Calculations on In2B (P-1) (no spin) with DFT-r2SCAN yield a density of 6.18 g/cm³, a cohesive energy of 3.64 eV/atom and a states at Fermi level of 0.128 per eV per atom.

Calculations on Hf2Ta4W6Si (R-3m) with DFT-r2SCAN yield a density of 16.18 g/cm³, an energy above competing phases of 127 meV/atom, a cohesive energy of 7.61 eV/atom and a states at Fermi level of 0.63 per eV per atom.

With r2SCAN+rVV10, we obtain for PtTi2Te4 (P2_1/m) a density of 7.47 g/cm³, an energy above competing phases of 101 meV/atom, a cohesive energy of 4.41 eV/atom and a states at Fermi level of 0.46 per eV per atom.

With DFT-r2SCAN, we obtain for Cs2MgAu4 (Pnma) a density of 7.85 g/cm³, an energy above competing phases of 105 meV/atom, a cohesive energy of 2.69 eV/atom and a states at Fermi level of 0.17 per eV per atom.